Calculated properties

Crystal	Case	Method	Remark	Initial-state O 1s core-level binding energy shift relative to the O average in the defect-free film [eV]	Initial-state oxygen 1s core-electron binding energy minus that of the same atom without the defect [eV]
reduced-density amorphous InGaZnO<sub>4</sub> (ρ = 5.53 g cm⁻³)	O atom (bonded to 1 In, 1 Ga and 2 Zn; 2.49 Å from the defect) at an O vacancy holding two H (charge 0; as two H on metals; the missing O was bonded to 2 In, 1 Ga and 1 Zn; nearest metals Ga at 1.7 Å, Zn at 2.1 Å, In at 2.5 Å, In at 2.8 Å and Ga at 2.9 Å)	r2SCAN	not checked against measurements; a learned potential made the glass; with the core hole its sign may differ	0.13	-0.41